compound; symmetry; system; method; remark; result
NiSi₂; No. 225; fluorite structure, uniaxial tension along [110], all other stress components relaxed; r²SCAN; "this method missed its lab check; in r2SCAN an instability sets in before the peak"; "ideal tensile strength σ_ideal at the first Cauchy stress maximum 23.2 GPa; ratio of theoretical strength to Young's modulus (σ_th/E) 0.133"
amorphous In-Zn oxide (In:Zn = 2:1); -; "In atom (neighbours O at 2.05, 2.09, 2.10, 2.14 and 2.40 Å; nearest metal Zn at 2.95 Å; 3.5 Å from the defect) at interstitial H (charge +1; as a hydroxyl; nearest metals Zn at 2.4 Å, In at 2.6 Å, In at 2.8 Å, In at 2.8 Å and In at 3.4 Å)"; r²SCAN; "not checked against measurements; a learned potential made the glass; includes a lasting rearrangement of the glass; without the cell's charged background, about 0.2 eV higher per unit of positive charge; with the core hole its sign may differ"; "initial-state In 1s binding energy relative to the average for indium in the defect-free film 0.18 eV; initial-state indium 1s core-electron binding energy minus that of the same atom without the defect 0.34 eV"
(Ba, Nb) co-doped monoclinic ZrO₂ (P21/c) with 6.25% Ba and 12.5% Nb on the cation sites; -; no applied stress, one SQS realization with cell contents Zr₂₆Nb₄Ba₂O₆₄; LDA; not checked against measurements; tr(ε_∞)/3 5.51
gaseous CoCp(CO)(thf); -; name: carbonyl(cyclopentadienyl)(tetrahydrofuran)cobalt; ωB97M-V//ωB97X-D3(BJ); spin-contaminated; "Co(3d) character of the attached electron's orbital after anion fragmentation 70 %; Co(4s) character of the attached electron's orbital after anion fragmentation 21 %; rms radius of the added electron's orbital after fragmentation of the anion 1.3 angstrom"
adsorbate-free W(100); -; recoil ejection of W from the surface, recoil direction 25° off the outward surface normal, random unblocked azimuth, given to an outermost W atom with 9 W-W bonds to the surface, 0.80 nm² supercell, 0 K; r²SCAN molecular dynamics; "not checked against measurements; r2SCAN probably overstates the slab's magnetism; the free atom's calculated spin isn't the real one's"; "estimated outward translational energy of the desorbed W atom after a recoil of 13.4 eV 0.18 eV; estimated outward translational energy of the desorbed W atom after a recoil of 14.14 eV 0.93 eV; estimated outward translational energy of the desorbed W atom after a recoil of 15.53 eV 2.23 eV"
a-InGaZnO (In:Ga:Zn = 1:4:1); -; Ga atom (bonded to 5 O at 1.88 to 2.08 Å), defect-free, melt-quenched sample 3; LAK on r²SCAN geometries; "such values missed their lab check; a learned potential made the glass"; C_Q (e²qQ/h) of ⁷¹Ga 13.2 MHz
CH₃CH(CH₃)NCCH₃ adsorbed on Al/Cu-terminated θ-CuAl₂(101); -; -; rev-vdW-DF2; -; "shortest interfacial C–Al bond, adsorbate C to surface Al 2.06 angstrom; shortest interfacial C–Cu bond, adsorbate C to surface Cu 2.28 angstrom; shortest interfacial N–Al bond, adsorbate N to surface Al 1.95 angstrom; longest C-C bond length in the adsorbate 1.53 angstrom; max. C-N bond length (adsorbate) 1.49 angstrom"
reaction MoF₅(gas) + 13/4 SiH₂I₂(gas) ⟶ MoSi₂(solid) + 5/4 SiF₄(gas) + 13/2 HI(gas); -; -; r²SCAN+rVV10//rev-vdW-DF2; this method missed its lab check, putting depositions too far uphill; "reaction energy without zero-point or thermal corrections -3.35 eV; reaction free energy at 200 °C with each gas at 1 bar -5.18 eV; reaction free energy at 300 °C with each gas at 1 bar -5.50 eV; reaction free energy at 400 °C with each gas at 1 bar -5.84 eV"
bare Ir(111) slab; -; "C atom (bonded to H, 2 C and Ru; C-C 1.42 to 1.44 Å, C-Ru 2.24 Å; one of 5 alike) of intact adsorbed RuCp2, surface coverage 0.98 nm⁻²"; r²SCAN ΔSCF on r²SCAN+rVV10 geometries; "not checked against measurements; partly dissociated, with a bond stretched by over 18%; at best metastable, as a reacted form is lower"; initial-state part of the C 1s shift (relative to C bonded to H, 2 C and Ru in gaseous RuCp2, after adding the adsorbate-free surface's work function) 2.19 eV
Be at the Mo Σ3 (112) symmetric tilt GB with [11̄0] tilt axis (bcc); -; lowest-energy interstitial site, one solute atom per 0.73 nm²; r²SCAN; this method missed its lab check; E_seg vs. substitutional solute in bulk Mo (E_seg < 0: segregation favored) 1.72 eV
bare Ge(100), with buckled dimers (p(2×2)); -; band of the Ge-O stretch of O bonded to Ge and Mo (one mode per cell) at the reacting site after the step MoO2Cl2 → MoO2Cl* + Cl*, 1.3 nm² cell; r²SCAN+rVV10; "not checked against measurements; the product may have lower forms"; IR intensity per cell from the dynamic dipole normal to the surface 6.1 km/mol
Mo₂C; No. 60; lanthanum diffusion via vacancies, on the Mo site, paired with a V_Mo, axes a < c < b, rich limits from the pure elements or spontaneous vacancy formation, competing phases ignored; optB86b-vdW on r²SCAN geometries; "the same calculation in r2SCAN missed its lab check; diffusion in real samples may be far faster"; "Mo-rich activation energy for diffusion via equilibrium vacancies 4.62 eV; C-rich activation energy for diffusion via equilibrium vacancies 4.34 eV"
β-Si₃N₄(0001) termination carrying 6.0 NH₂ + 6.0 NH per nm²; -; "C atom (in a molecule with no bond to the surface; bonded to 2 H and 2 C; one of 2 alike) of intact adsorbed Ru(EtCp)2, surface coverage 0.67 nm⁻²"; r²SCAN ΔSCF on r²SCAN+rVV10 geometries; not checked against measurements; "core-level C 1s binding-energy shift (relative to C bonded to 2 H and 2 C in gaseous Ru(EtCp)2) -1.03 eV; initial-state part of the C 1s shift (relative to C bonded to 2 H and 2 C in gaseous Ru(EtCp)2) -0.23 eV; final-state (screening) part of the C 1s shift (relative to C bonded to 2 H and 2 C in gaseous Ru(EtCp)2) -0.80 eV"
monoclinic ZrO₂; -; N_O-Y_Zr complex, charge +3, spin 1/2, on the O site with 3 Zr at a mean 2.09 Å, about C1 symmetry, nucleus: Zr with 7 O at 2.02 to 2.31 Å and 1 N at 2.62 Å, 2.62 Å from the atom with the most spin; HSE06; -; "quadrupole interaction constant eQV_zz/h for zirconium-91 50.9 MHz; asymmetry parameter of the electric-field-gradient (EFG) tensor 0.51; Voronoi spin population of the atom 0.000 electrons; integrated s spin density inside the atomic PAW sphere 0.001 electrons; atomic d spin population ρ_d (PAW sphere) -0.001 electrons"
zinc-blende BP; -; Br_P center; DD-RSH-CAM; unreliable, as a larger cell changes the relaxation energy greatly; "relaxation energy for electron capture in charge state +2 0.15 eV; mean phonon energy E_ph for capture of an electron by the +2 charge state 70 meV"
RuAl; No. 221; pair of substitutional copper (replacing ruthenium) and interstitial nitrogen atoms, CsCl structure type, 108-site supercell model, r = 4.69 Å, 1 common host neighbor, N next to 2 Al and 4 Ru; RPBE on rescaled r²SCAN geometries; not checked against measurements; pair binding energy (positive when binding is favorable) -0.062 eV
aqueous Al-N scission with OH⁻ as the etching species (Al(NH₂)₂(NH₃)-NHAl(NH₂)₂(NH₃) cluster for AlN); -; 1 M etchant, +3 explicit H2O, hydrolytic cleavage; ωB97M-V/SMD//B3LYP-D4; "this method missed its lab check; a structure keeps a stray imaginary mode; includes the metal's uptake of water; the metal may hold too few waters; forms with a further bridge, which can be much lower, were left out"; electronic energy of the pre-reaction complex with respect to the separated reactants -229.0 kJ/mol
molecule of O₂ occupying an interstice of the amorphous Ga₂O₃ network; -; mean over sites next to voids; r²SCAN + transition-state theory; "a learned potential made the glass; not checked against measurements; only 4 of 8 sites gave a value; it may sooner change its charge at most sites; a lower hop is often missed; one hop doesn't show how mobile it is"; "log10 rate of the lowest-barrier O₂ diffusion hop, in s⁻¹, charge state 0, T = 100 °C -23.3; log10 rate of the lowest-barrier O₂ diffusion hop, in s⁻¹, charge state 0, T = 250 °C -13.2; log10 rate of the lowest-barrier O₂ diffusion hop, in s⁻¹, charge state 0, T = 400 °C -7.6"
4H-SiC; -; Be_Si-Ge_Si complex, 4H polytype, charge -1, spin 1/2, on the hexagonal site of Si and the hexagonal site of Si, about C1 symmetry, nucleus: Ge with 4 C at 1.94 to 1.98 Å, part of the defect, 4.84 Å from the atom with the most spin; DD-PBE0 on HSE06 geometries; -; "⁷³Ge NQCC (eQV_zz/h) 11.1 MHz; Voronoi spin population of the atom 0.012 electrons"
α-PbO2-type TiO2 with 4 P for Ti and 1 Ti vacancy in 12 formula units; -; lowest-energy configuration found, zero stress, space group P1; HSE06 on r²SCAN+rVV10 geometries; "not checked against measurements; the α-PbO2-type cell is probably only metastable; the α-PbO2-type cell is partly reconstructed; the α-PbO2-type cell's phonons weren't tested"; calculated E_g 4.27 eV
hexagonal La2O3; P-3m1; Y on La's site next to a vacancy of O, charge -2, on the O site with 6 La at 2.73 Å, atom: Y with 5 O at 2.22 to 2.53 Å, part of the defect; r²SCAN ΔSCF; "such values missed their lab check, which had only other elements; less sure, as charge may have moved towards the hole"; "Y 3d core-level binding energy shift relative to substitutional Y on the La site in charge state 0 -1.52 eV; final-state relaxation contribution to the Y 3d BE shift (reference: Y on the La sublattice at charge 0) -0.95 eV"
indium zinc oxide (amorphous, 5 In per 1 Zn); -; "In atom (bonded to 6 O; 3.18 Å from the defect) at an O vacancy (charge +2; the missing O was bonded to 3 In; nearest metals In at 2.3 Å, In at 2.5 Å, In at 2.8 Å, In at 3.2 Å and In at 3.2 Å)"; HSE06 on r²SCAN geometries; "such values missed their lab check, which had only other elements; a learned potential made the glass"; C_Q (e²qQ/h) of ¹¹⁵In -175 MHz
Si(001)-(2×1):H surface, apart from the reacting sites; -; reaction B(CH3)3(g) → B(CH3)2* + CH3* (dissociative adsorption) at neighbouring atoms of two dimers in one row (bare Si and bare Si), lateral cell area of 2.36 nm²; r²SCAN+rVV10; this method missed its lab check on barriers; "E_a from the adsorbed state 0.18 eV; TS energy vs. separated reactants -0.32 eV; ΔE‡_rev 1.97 eV; ΔE‡_overall, largest rise from any state to a subsequent one 0.18 eV"
amorphous In-Ga oxide (In:Ga = 1:2); -; "O atom (bonded to 1 In and 3 Ga; to 1 In and 2 Ga without the defect; 3.87 Å from the defect) at an O vacancy (charge 0; the missing O was bonded to 1 In and 2 Ga; nearest metals In at 1.6 Å, Ga at 1.7 Å, Ga at 2.4 Å, Ga at 3.2 Å and Ga at 3.7 Å)"; r²SCAN; "not checked against measurements; a learned potential made the glass; with the core hole its sign may differ"; "initial-state O 1s binding energy relative to the average for oxygen in the defect-free film 0.39 eV; initial-state oxygen 1s core-electron binding energy minus that of the same atom without the defect 0.33 eV"
Al(CH3)2 adsorbed on Al/Ni-terminated NiAl(110) precovered with 1.2 iPr-amd per nm²; -; 1.64 nm² cell, iPr-amd: N,N'-diisopropylacetamidinate; RPBE//rev-vdW-DF2; the same calculation in rev-vdW-DF2 missed its lab check on clean surfaces; formation energy relative to Al(s), CH₄(g) and H₂(g) 1.26 eV
gas-phase dissociative ionization e⁻ + Ti(NHMe)(NMe2)3 → Ti(NMe2)3 + NHMe⁺ (rearranged) + 2 e⁻; -; -; ωB97M-V//ωB97X-D3(BJ); not checked against measurements; reaction threshold energy from thermochemistry at 0 K 9.40 eV
alpha-cristobalite SiO₂ (101) surface carrying 4.9 × 10¹⁴ single silanols/cm²; -; "band of the C-C stretch of CH bonded to two C and Hf (the lower in wavenumber of 2 such; one mode per cell) at the reacting site before the step O-Hf(C5H5)(NMe2)(OH)* + H2O → O-Hf(C5H5)(OH)2* + HNMe2 (earlier: HfCp(NMe2)3 binds at O-H and loses NMe2 as HNMe2, then H2O replaces the grafted group's NMe2 with OH, releasing HNMe2), A_cell = 1.6 nm²"; PBEsol; -; mean internuclear distance r of the bonds taking part in the stretch 1.419 angstrom
HfO₂/SiO₂ (IL)/Si(001); -; "O atom (bonded to 2 Si at 1.62 Å with an angle of 147°; 3.4 Å from the defect's centre; 2.5 Å into the amorphous SiO2 from the Si/SiO2 interface at the channel's upper face) at a Si dangling bond (backed by two Si and one O) with added NH2 (charge 0; 0.2 Å into the amorphous SiO2 from the Si/SiO2 interface at the channel's upper face) in a stack"; HSE06 ΔSCF; "atoms' shifts narrowly missed their lab check; one small model of the interface"; E_B(O 1s, with defect) − E_B(O 1s, same atom without defect) 0.10 eV
zincite (ZnO); -; Co_Zn center, 1×10^20 uncharged defects per cm³, each with 3 unpaired electrons; r²SCAN + T-matrix and Boltzmann transport; "this method missed its lab check; leaves out scattering by the defect's spin or reorientation; the change in the bonds probably reaches beyond the atoms calculated"; "average phonon-defect relaxation rate 1/τ at 1.5 THz, force-constant change only 0.071 ns⁻¹; average phonon-defect relaxation rate 1/τ at 2 THz, force-constant change only 0.20 ns⁻¹; average phonon-defect relaxation rate 1/τ at 3 THz, force-constant change only 1.3 ns⁻¹; average phonon-defect relaxation rate 1/τ at 4 THz, force-constant change only 1.2 ns⁻¹"
a-InGaZnO (In:Ga:Zn = 3:2:1); -; O atom (of those within 4 Å) whose 1s level changes most at interstitial H (charge -1); LAK on r²SCAN geometries; "such values missed their lab check; a learned potential made the glass; some sites aren't minima in HSE06; some sites include a lasting rearrangement of the glass; most sites probably have a lower form"; "average absolute ¹⁷O quadrupole coupling constant C_Q for 32 sites 3.27 MHz; minimum magnitude of the ¹⁷O quadrupolar coupling constant C_Q over 32 sites 1.23 MHz; largest absolute ¹⁷O quadrupole coupling constant C_Q among 32 sites 6.52 MHz; ¹⁷O C_Q magnitude std. dev. (1σ, 32 sites) 1.40 MHz; absolute value of C_Q(¹⁷O), averaged over the 7 sites with 2 In + 1 Ga coordination 4.78 MHz; absolute value of C_Q(¹⁷O), averaged over the 5 sites with 2 In + 2 Ga coordination 2.59 MHz"
monoclinic HfO₂; No. 14; S_O-Si_Hf complex, charge +1, spin 1/2, on the O site with 4 Hf at a mean 2.20 Å, about C1 symmetry, nucleus: O with 3 Hf at 2.04 to 2.18 Å, 2.74 Å from the atom with the most spin; HSE06; this charge is never the stable one; p contribution to the site's PAW-sphere spin magnetisation 0.008 electrons
wurtzite AlN; -; Hf_Al-Ti_Al complex, charge 0, spin 1, about C1 symmetry, nucleus: Al with 4 N at 1.85 to 1.90 Å, 3.15 Å from the atom with the most spin; HSE06; the isotropic part lacks core polarization; "²⁷Al isotropic hyperfine coupling constant 19.8 MHz; axial part b of the aluminum-27 hyperfine interaction (A∥ = A_iso + 2b) 1.17 MHz"